First-principles data

## In5SiS4 (I4/m)
r²SCAN results
ΔHf: -0.46 eV per atom

## monoclinic Mn6S3SeTe2 (Cm)
PBEsol results
net magnetic moment μ: 2.43 μ_B/atom

## cubic O7Si2V2 (Fd-3m)
HSEsol results
net magnetic moment μ: 0.36 μ_B/atom

## tetragonal CrInPt2 (P4/mmm)
PBEsol results
ΔHf: -0.25 eV per atom

## orthorhombic Ge5V2Zr4 (Ibam)
r²SCAN results
electronic DOS in a window of about ±0.4 eV centered on the Fermi energy: 0.527 states/eV per atom

## tetragonal LaPRh (I41md)
PBEsol results
atomic volume: 19.9 Å³ per atom

## LaIrRhPt3 (Imma)
r2SCAN+rVV10 results
atomic volume: 18.0 Å³ per atom

## monoclinic Al4CuRu (C2/m)
rVV10 results
remark: doubtful: it includes the strain energy of another functional's geometry
ΔHf: -0.34 eV per atom